First-principles data

Ga6Ge2SiS3 (I-42d, No. 122) | evGW0 | calculated band gap: 1.94 eV
CsSnF3 (cesium tin fluoride) (R3c, No. 161) | HSE06 | calculated band gap: 4.72 eV
LaO(IO3) (Cc, No. 9) | r²SCAN+D4 | calculated band gap: 2.61 eV
SrGaGeH (P3m1) | HSE06 | calculated band gap: 1.03 eV
YP12I3 (P21/m, No. 11) | HSE06 | calculated band gap: 0.49 eV
Na2ZnGeSe4 (I-4) | HSE06 | calculated band gap: 2.65 eV
RbBiO2 (C2/c, No. 15) | DD-r²SCANH with spin-orbit coupling | calculated band gap: 4.04 eV
Sb2As2S5I2 (C2, No. 5) | an optimally tuned hybrid with spin-orbit coupling | calculated band gap: 2.52 eV